r²SCAN run on added oxygen atom in amorphous Ir45Ta55, in one cell, at the highest saddle of the easiest endless path, with nearby atoms Ta 1.96, Ta 2.00, Ta 2.01, Ir 2.19 Å away, without zero-point energy (remark: not checked against measurements; the glass itself settled at a site, which makes this unsure; a most stable site has a host atom moved to another place, and a lower one may have been missed; for H in metallic glasses such barriers are mostly above the measured ones; a learned potential made the glass) finished: Ea,diff = 2.72 eV
r2SCAN ΔSCF on HSE06 geometries run on pseudomorphic Si0.5Ge0.5/Si(001), Ge atom (bonded to 2 Si at 2.40 to 2.41 Å and 2 Ge at 2.43 to 2.44 Å; 3.9 Å from the defect's centre; 4.9 Å into the Si0.5Ge0.5 from the interface) at a Si vacancy (charge -1; spin moment 1 μB; 2.1 Å into the Si0.5Ge0.5 from the interface) in a stack (remark: atoms' shifts narrowly missed their lab check; one small model of the interface; the mean of any spin-split line) finished: Ge 2p BE shift vs. the same atom without the defect = -0.32 eV
r²SCAN run on an extra Sn atom in amorphous ZrO2, charge +3, mean over cells' lowest sites (remark: a learned potential made the glass) finished: q_Bader(Sn) = 1.98 e, M_tot = 1 μB
HSE run on A-La2O3, point defect C_La, spin state with total moment 3 μB for defect charge +4 and 2 μB for defect charge +3, metastable form of the defect at charge +3 (remark: it has rearranged away from the named sites; the same atoms are lower as another defect; the spin is unsure; the host also self-traps holes; such energies were too low in their lab check) finished: vertical photoionization energy for hole emission from charge state +4 = 1.52 eV
HSE06 on r2SCAN geometries run on amorphous oxide of In and Ga in the atomic ratio 2:1, Ga atom (bonded to 4 O; to 5 O without the defect; 2.08 Å from the defect) at an O vacancy (charge +2; the missing O was bonded to 2 In and 1 Ga; nearest metals Ga at 2.1 Å, In at 2.3 Å, In at 2.4 Å, In at 3.4 Å and In at 3.6 Å) (remark: such values missed their lab check; a learned potential made the glass) finished: ⁷¹Ga quadrupolar coupling constant C_Q = 14.9 MHz
r2SCAN molecular dynamics run on W(110) loaded with 14.2 F per nm², starting from the bare surface, one impact of a neutral 25 eV Ar atom, incident along the normal, aimed at a point 0.1 Å from the middle of the widest gap between the top atoms, on a line that passes 1.92 Å from F 1.6 Å above the top and 1.74 Å from F 1.2 Å above the top, slab at 0 K, depths below the host's highest atom, negative above it (remark: one trajectory, not a mean) finished: potential energy gain after 132.1 fs = 10.22 eV
HSE06 ΔSCF on r2SCAN geometries run on a-In–Ga–Zn–O with cation ratio In:Ga:Zn = 4:1:1, In atom (neighbours O at 2.08, 2.12, 2.15, 2.17, 2.35 and 2.39 Å; nearest metal In at 3.07 Å), sample 5, generated by quenching, no defect introduced (remark: not checked against measurements; a learned potential made the glass) finished: XPS chemical shift ΔEb of the In 3d level relative to its mean in the defect-free film = -0.14 eV
HSE06 on r2SCAN geometries run on amorphous Ga-Zn oxide (Ga:Zn = 1:1), Ga atom (bonded to 4 O; 3.33 Å from the defect) at an O vacancy holding one H (charge +1; as H on metal; the missing O was bonded to 2 Ga and 1 Zn; nearest metals Zn at 1.9 Å, Ga at 2.0 Å, Ga at 3.1 Å, Zn at 3.3 Å and Zn at 3.5 Å) (remark: such values missed their lab check; a learned potential made the glass) finished: ⁷¹Ga quadrupolar coupling constant C_Q = -20.9 MHz